Simulation summary

Compound, Symmetry, Theory, Remark, ΔEf [eV per atom]
CoTi₂Ge₂, P4/mbm, DFT-PBEsol, -, -0.61
Ti₄Ru₈SnGe₃, Pm-3m, DFT-r2SCAN, -, -0.73
Mg₄La₄Zn₃CdIn₄, P-43m, PET-MAD-S 1.6 (machine-learned potential), -, -0.42
LiRaAgAs₂, I-4m2, DFT-HSE06, doubtful: it includes the strain energy of another functional's geometry, -0.73